Calculated properties

TiZrHf$_{2}$O$_{8}$ [No. 12], (001) biaxial strain, ε = -0.75% | PBE | longest Hf bond length in the first coordination shell 2.101 angstrom | strain along the (001) plane normal 0.909 %
GaInPSb [No. 25] | PET-OMat-S (machine-learned potential) | heat of formation -0.15 eV per atom
BiSbS$_{3}$, 2D slab | LDA | ionization potential (IP) 6.01 eV
PbBeCTe [No. 24] | PBE | DOS near E$_{F}$ (about ±0.2 eV) 0.395 states/eV per atom